Relaxed structures from a DFT study of interstitial As in MgZnSe2 (P-4m2)

They can include metastable forms and reference structures, such as a clean host or a free molecule. Learned potentials proposed many of the starting structures, and made any amorphous part.

A periodic cell (AsMg12Se24Zn12, charge -2, net moment 1 μB), relaxed in DD-RSH-CAM:
49
Lattice="-4.0806 -8.1612 -5.8158 4.0806 -8.1612 5.8158 -8.1612 4.0806 5.8158" pbc="T T T"
Zn -6.509 -6.089 -2.702
Se -1.902 -12.14 -1.75
Se -1.91 -8.135 -1.456
Se -6.067 -8.166 -1.419
Se -6.32 -4.017 -1.371
Se -2.025 -4.008 -1.413
Mg -3.967 -8.191 0.02
Mg -4.147 -4.046 -0.027
Mg -3.628 -12.53 0.093
Mg -8.106 -8.088 0.091
Mg -0.009 -3.999 0.115
Mg -8.556 -3.756 0.051
Se -1.276 -14.029 1.037
Se -4.025 -10.331 1.39
Se -0.068 -10.266 1.448
Se -3.94 -6.086 1.436
Se -8.111 -5.913 1.363
Se 0.008 -6.131 1.493
Se 0.083 -1.848 1.457
Se -3.812 -2.071 1.553
Se -7.61 -2.016 1.709
Zn -6.048 -5.988 2.706
Zn -6.113 -10.288 2.769
Zn -10.1 -5.981 2.801
Zn -2.079 -10.235 2.907
Zn 1.93 -10.225 2.864
Zn -1.984 -6.175 2.987
Zn -1.816 -2.075 2.993
Zn -9.792 -1.961 3.049
Zn -5.696 -2.035 3.124
Se -6.081 -8.082 3.907
Se -6.28 -12.379 4.066
Se 1.986 -8.184 4.224
Se -2.132 -8.229 4.362
Se -5.94 -4.151 4.365
Se -1.76 -4.141 4.389
Se -6.098 -0.008 4.478
Mg -7.982 -8.194 5.657
Mg -8.175 -11.967 5.783
Mg -4.386 -8.452 5.816
Mg -0.01 -8.211 5.819
Mg -3.87 -4.224 5.811
Mg -8.026 -4.113 5.834
As -6.497 -10.125 6.636
Se -4.294 -6.297 7.193
Se -4.079 -2.106 7.194
Se -0.355 -6.286 7.398
Zn -2.38 -6.321 8.685
Zn -6.081 -2.043 8.667

A periodic cell (AsMg12Se24Zn12, charge -3), relaxed in DD-RSH-CAM:
49
Lattice="-4.0806 -8.1612 -5.8158 4.0806 -8.1612 5.8158 -8.1612 4.0806 5.8158" pbc="T T T"
Zn -6.526 -6.119 -2.652
Se -2.031 -8.081 -1.562
Se -2.021 -4.104 -1.624
Se -1.99 -12.238 -1.477
Se -6.302 -3.986 -1.39
Se -6.184 -8.234 -1.339
Mg -4.079 -4.026 -0.155
Mg -4.039 -8.168 0.015
Mg -8.471 -3.788 -0.014
Mg -4.002 -12.284 0.089
Mg -8.128 -8.137 0.259
Se -0.032 -10.229 1.435
Se -3.973 -6.018 1.375
Se -8.197 -5.899 1.411
Se -4.155 -10.211 1.55
Se 0.002 -6.118 1.485
Se -3.846 -2.078 1.491
Se 0.099 -1.983 1.48
Se -7.652 -1.981 1.742
Se -0.546 -14.251 1.801
Zn -10.174 -2.014 2.535
Zn -6.084 -5.765 2.676
Zn -2.065 -10.235 2.855
Zn -10.128 -6.095 2.936
Zn -2.028 -6.134 2.921
Zn 2.031 -6.132 2.94
Zn -1.867 -2.017 2.939
Zn -5.742 -2.026 3.094
Zn -6.153 -10.24 3.284
Se -6.169 -7.734 3.943
Se -6.233 -12.706 4.033
Se -2.087 -8.193 4.283
Se 2.081 -8.188 4.306
Se -1.951 -4.089 4.344
Se -5.952 -4.038 4.438
Se -6.009 -0.051 4.493
Mg -4.317 -8.433 5.678
Mg -8.132 -4.084 5.745
Mg -8.019 -12.015 5.849
Mg -7.989 -8.337 5.813
Mg 0.007 -8.241 5.751
Mg -8.183 0.035 5.781
As -6.207 -10.17 5.854
Mg -3.942 -4.132 5.949
Se -4.225 -6.327 7.143
Se -0.16 -6.255 7.261
Se -4.042 -2.088 7.456
Zn -2.24 -6.5 8.543
Zn -6.144 -6.113 8.66

A periodic cell (AsMg12Se24Zn12, charge +1), relaxed in HSE06:
49
Lattice="-4.0806 -8.1612 -5.8158 4.0806 -8.1612 5.8158 -8.1612 4.0806 5.8158" pbc="T T T"
Zn -5.922 -6.116 -2.953
Zn -2.058 -6.165 -2.93
Se -1.994 -12.24 -1.64
Se -2.073 -8.18 -1.561
Se -6.177 -8.133 -1.581
Se -6.132 -4.083 -1.583
Se -2.149 -4.13 -1.554
Mg -4.024 -12.105 -0.187
Mg -4.118 -8.12 -0.067
Mg -0.044 -12.28 -0.02
Mg -0.058 -8.159 -0.034
Mg -4.137 -4.092 -0.015
Mg -8.053 -4.046 0.05
Mg -0.199 -4.125 0.074
Se 0.09 -14.367 1.409
Se -4.146 -10.158 1.444
Se -0.186 -10.216 1.448
Se -8.187 -6.133 1.443
Se -0.086 -6.176 1.538
Se -4.121 -6.117 1.491
Se -0.024 -2.057 1.518
Se -4.073 -2.037 1.48
Se -8.138 -2.06 1.575
Zn -6.178 -9.911 2.768
Zn -10.203 -6.11 2.848
Zn -6.155 -6.079 2.848
Zn -6.082 -2.247 2.814
Zn -2.152 -10.19 2.878
Zn 1.721 -10.245 2.923
Zn -2.108 -6.143 2.902
Zn 1.983 -6.145 2.865
Zn -2.06 -2.042 2.901
As -7.221 1.765 3.596
Se 1.992 -8.192 4.241
Se -2.086 -8.178 4.289
Se -6.169 -8.03 4.28
Se -6.121 -4.141 4.336
Se -2.077 -4.101 4.284
Se -5.978 -11.726 4.409
Se -6.309 -0.359 4.391
Mg -4.132 -8.341 5.732
Mg -0.038 -8.168 5.776
Mg -4.073 -4.153 5.845
Mg -4.125 -0.012 5.759
Se 0.335 -6.001 7.099
Se -4.395 -6.323 7.311
Se -4.14 -2.062 7.28
Zn -1.207 -5.283 8.672
Mg -4.072 -4.204 11.502

A periodic cell (AsMg12Se24Zn12, charge +1), relaxed in DD-RSH-CAM:
49
Lattice="-4.0806 -8.1612 -5.8158 4.0806 -8.1612 5.8158 -8.1612 4.0806 5.8158" pbc="T T T"
Zn -5.929 -6.124 -2.959
Zn -2.06 -6.167 -2.929
Se -1.988 -12.239 -1.629
Se -6.178 -8.138 -1.567
Se -6.142 -4.09 -1.573
Se -2.074 -8.182 -1.544
Se -2.15 -4.133 -1.539
Mg -4.019 -12.117 -0.192
Mg -4.12 -8.13 -0.065
Mg -0.041 -12.28 -0.018
Mg -0.058 -8.162 -0.031
Mg -4.142 -4.099 -0.019
Mg -0.197 -4.123 0.068
Mg -8.055 -4.039 0.058
Se 0.088 -14.367 1.396
Se -4.152 -10.171 1.43
Se -0.179 -10.218 1.437
Se -8.188 -6.133 1.427
Se -0.086 -6.173 1.52
Se -4.124 -6.123 1.474
Se -0.023 -2.059 1.503
Se -4.071 -2.043 1.461
Se -8.135 -2.054 1.572
Zn -6.184 -9.908 2.776
Zn -10.203 -6.109 2.848
Zn -6.157 -6.072 2.849
Zn -6.075 -2.237 2.821
Zn -2.151 -10.193 2.874
Zn 1.733 -10.247 2.925
Zn -2.109 -6.147 2.899
Zn 1.982 -6.145 2.863
Zn -2.06 -2.048 2.899
As -7.227 1.781 3.594
Se -2.087 -8.182 4.3
Se 1.994 -8.191 4.252
Se -6.168 -8.022 4.296
Se -2.075 -4.106 4.298
Se -5.981 -11.711 4.442
Se -6.12 -4.134 4.356
Se -6.31 -0.326 4.385
Mg -4.132 -8.344 5.732
Mg -0.038 -8.174 5.772
Mg -4.07 -4.158 5.848
Mg -4.127 -0.01 5.754
Se 0.325 -6.011 7.085
Se -4.374 -6.33 7.307
Se -4.141 -2.061 7.262
Zn -1.195 -5.246 8.679
Mg -4.075 -4.201 11.506

A periodic cell (AsMg12Se24Zn12, charge +2, atomic moments summing to 0.5 μB), relaxed in r2SCAN+rVV10:
49
Lattice="-4.0806 -8.1612 -5.8158 4.0806 -8.1612 5.8158 -8.1612 4.0806 5.8158" pbc="T T T"
Se -4.015 -6.147 -4.05
Zn -6.159 -6.11 -2.737
Se -2.045 -12.291 -1.532
Se -6.128 -4.049 -1.454
Se -2.073 -4.023 -1.506
Se -6.124 -8.173 -1.435
Se -2.003 -8.146 -1.443
Mg -4.054 -12.243 0.035
Mg -4.063 -8.131 0.042
Mg -8.154 -8.154 0.061
Mg 0.024 -8.165 0.073
Mg -8.101 -4.054 0.138
Mg -4.091 -4.085 0.065
As -0.553 -0.006 0.553
Se -0.116 -10.331 1.408
Se -0.129 -5.999 1.395
Se -4.016 -10.192 1.51
Se -8.132 -6.13 1.579
Se -4.091 -6.117 1.574
Se -8.108 -1.98 1.584
Se -4.047 -2.046 1.583
Se 0.052 -2.026 1.761
Zn 1.851 -10.353 2.765
Zn 1.831 -5.973 2.76
Zn -5.929 -10.119 2.938
Zn -2.054 -6.13 2.926
Zn -2.037 -10.2 2.952
Zn -6.095 -6.103 2.959
Zn -2.107 -2.058 3.05
Zn -6.08 -2.033 2.96
Zn -10.037 -6.091 3.062
Zn -10.022 -2.042 3.059
Se 1.63 -8.166 3.912
Se -5.97 -12.227 4.293
Se -6.105 -8.155 4.348
Se -2.03 -8.159 4.317
Se -6.135 -4.067 4.335
Se -1.997 -4.119 4.334
Se -6.094 0.016 4.345
Mg -4.063 -4.087 5.746
Mg -8.175 -8.328 5.786
Mg -4.051 -8.147 5.832
Mg -8.178 0.161 5.774
Mg -0.014 -8.195 5.88
Se 0.122 -6.135 7.337
Se -4.032 -6.08 7.427
Se -4.06 -2.091 7.417
Zn -1.812 -6.169 8.768
Mg -4.14 -4.079 9.098

A periodic cell (AsMg12Se24Zn12, charge +2, atomic moments summing to 0.5 μB), relaxed in r2SCAN+rVV10:
49
Lattice="-4.0806 -8.1612 -5.8158 4.0806 -8.1612 5.8158 -8.1612 4.0806 5.8158" pbc="T T T"
Zn -6.135 -6.07 -3.089
Se -6.108 -8.203 -1.781
Se -2.067 -8.224 -1.764
Se -1.994 -12.285 -1.603
Se -2.012 -4.126 -1.598
Se -6.106 -4.2 -1.52
As -4.092 -7.611 -0.559
Mg -3.991 -12.254 -0.076
Mg -4.035 -4.085 -0.084
Mg -8.056 -8.184 -0.021
Mg -8.157 -4.098 -0.023
Mg -0.179 -8.149 0.058
Se 0.004 -14.291 1.419
Se -0.006 -2.103 1.405
Se 0.003 -10.24 1.475
Se -8.13 -6.142 1.495
Se -0.043 -6.09 1.517
Se -8.112 -2.077 1.496
Se -4.101 -2.051 1.462
Se -4.052 -10.331 1.573
Se -4.105 -5.71 1.889
Mg -4.071 -8.083 2.552
Zn -10.23 -6.288 2.738
Zn -2.023 -2.184 2.739
Zn -10.197 -1.989 2.755
Zn -6.175 -10.398 2.884
Zn -1.947 -10.403 2.9
Zn -6.094 -2.036 2.905
Zn -6.293 -5.922 3.042
Zn -1.901 -5.915 3.035
Se -6.054 -8.178 4.228
Se -2.065 -8.186 4.214
Se 1.998 -8.188 4.225
Se -6.133 -12.312 4.319
Se -6.008 -0.001 4.258
Se -6.268 -3.965 4.423
Se -2.02 -3.95 4.402
Mg -8.151 -8.173 5.749
Mg -8.106 -0.049 5.696
Mg 0.014 -8.164 5.793
Mg 4.024 -8.192 5.755
Mg -4.136 -4.093 5.815
Mg -4.054 -8.171 5.897
Se -4.073 -6.119 7.335
Se -0.035 -6.106 7.259
Se -4.067 -2.045 7.319
Zn -6.117 -6.143 8.686
Zn -2.028 -6.134 8.7
Zn -6.123 -2.089 8.663

A periodic cell (AsMg12Se24Zn12, atomic moments summing to 0.5 μB), relaxed in r2SCAN+rVV10:
49
Lattice="-4.0806 -8.1612 -5.8158 4.0806 -8.1612 5.8158 -8.1612 4.0806 5.8158" pbc="T T T"
Zn -2.063 -6.077 -2.933
Se -2.037 -12.187 -1.547
Se -2.086 -8.114 -1.543
Se -2.026 -4.053 -1.549
Se -6.096 -9.193 -1.176
As -5.973 -6.813 -1.197
Mg -4.091 -12.046 -0.07
Mg -4.091 -4.152 -0.064
Mg -8.114 -4.034 -0.028
Mg -8.17 -8.18 0.07
Mg -4.033 -8.089 0.123
Se 0.013 -14.187 1.427
Se -4.113 -2.068 1.412
Se 0.041 -2.036 1.436
Se 0.04 -10.127 1.474
Se -8.138 -6.072 1.532
Se 0.051 -6.088 1.485
Se -8.17 -2.005 1.518
Se -4.009 -10.143 1.606
Se -3.952 -6.051 1.634
Zn -2.15 -13.896 2.563
Zn -2.06 -2.352 2.622
Zn -6.086 -10.167 2.924
Zn -1.958 -9.996 2.875
Zn -1.922 -6.168 2.927
Zn -10.197 -6.074 2.891
Zn -6.061 -6.069 2.889
Zn 2.039 -6.104 2.925
Zn -6.106 -2.021 2.869
Se -2.02 -11.963 4.24
Se -6.027 0.038 4.232
Se -6.091 -12.212 4.295
Se -6.085 -8.107 4.263
Se -1.993 -8.099 4.348
Se 2.051 -8.145 4.286
Se -2.028 -4.191 4.267
Se -6.096 -4.032 4.272
Mg -8.132 -8.067 5.745
Mg -8.155 -4.024 5.75
Mg -8.094 0.01 5.725
Mg -8.15 -12.195 5.786
Mg -4.075 -8.123 5.816
Mg 0.053 -8.122 5.824
Mg -4.06 -4.041 5.809
Se -0.107 -5.979 7.179
Se -4.079 -6.084 7.339
Se -4.081 -2.051 7.418
Zn -6.116 -6.094 8.707
Zn -2.041 -6.058 8.705

A periodic cell (AsMg12Se24Zn12, atomic moments summing to 0.5 μB), relaxed in r2SCAN+rVV10:
49
Lattice="-4.0806 -8.1612 -5.8158 4.0806 -8.1612 5.8158 -8.1612 4.0806 5.8158" pbc="T T T"
Zn -6.462 -6.143 -2.652
Se -2.033 -12.19 -1.637
Se -6.121 -4.048 -1.46
Se -1.908 -8.254 -1.355
Se -6.088 -8.181 -1.41
Se -1.936 -4.052 -1.415
Mg -3.986 -12.257 0.014
Mg -4.034 -4.031 0.012
Mg -8.122 -8.14 0.107
Mg -4.016 -8.13 0.066
Mg -8.161 -3.969 0.06
Mg 0.082 -4.013 0.118
Se -1.042 -14.234 1.155
Se 0.003 -10.3 1.525
Se -4.044 -10.213 1.52
Se -3.98 -6.056 1.508
Se 0.037 -6.111 1.543
Se -8.1 -6.03 1.523
Se -3.929 -1.997 1.548
Se -7.84 -1.987 1.623
Se 0.079 -1.907 1.552
Zn -6.027 -6.001 2.837
Zn 2.021 -10.276 2.891
Zn -6.074 -10.158 2.907
Zn -2.025 -10.209 2.904
Zn -10.124 -6.055 2.886
Zn -1.984 -6.114 2.944
Zn -1.934 -2.02 2.948
Zn -5.861 -1.978 3.026
Zn -9.802 -2.124 3.266
Se -6.027 -8.038 4.136
Se 1.986 -8.216 4.214
Se -6.116 -12.198 4.305
Se -2.024 -8.172 4.293
Se -1.959 -4.068 4.312
Se -6.018 -4.049 4.328
Se -6.062 0.053 4.392
Mg -8.104 -8.101 5.615
Mg 4.013 -8.138 5.729
Mg -4.089 -8.195 5.815
Mg 0.012 -8.129 5.835
Mg -3.989 -4.094 5.842
Mg -8.005 -4.118 5.922
As -6.829 -9.989 7.027
Se -4.129 -6.149 7.333
Se -0.205 -6.107 7.387
Se -4.044 -2.063 7.371
Zn -6.092 -2.054 8.729
Zn -2.18 -6.116 8.788
